Calculated properties

* AgZn2InSe4 (space group R3m, rhombohedral): r²SCAN+rVV10 heat of formation -0.6 eV/atom
* In2NbO5 (space group C2/c, monoclinic): r²SCAN calculated density 6.31 g/cc, formation energy ΔEcp relative to the most competing phases 26 meV/atom, cohesion energy 5.42 eV/atom